compound; system; method; remark; thermochemical threshold at 0 K [eV]
gas-phase EI fragmentation TaCl4(OSiH3) + e⁻ → [TaCl3(OSiH3)]⁺ + Cl + 2e⁻; -; CCSD(T)//ωB97X-D3(BJ); not checked against measurements; 10.34
gas-phase dissociative ionization e⁻ + Mg(OH)(dmap) → Mg(OH) + dmap⁺ (rearranged) + 2 e⁻; dmap: 1-dimethylamino-2-propoxo; ωB97M-V//ωB97X-D3(BJ); not checked against measurements; 9.21
the gas-phase dissociative electron attachment e⁻ + Te(NH2)(NEt2) → Te(NH2) + NEt2⁻; -; CCSD(T)//ωB97X-D3(BJ); not checked against measurements; 1.17
gas-phase dissociative ionization e⁻ + LaCl2(OtBu) → LaCl(OtBu) + Cl⁺ + 2 e⁻; -; B2GP-PLYP-D3(BJ)//ωB97X-D3(BJ); not checked against measurements; 18.13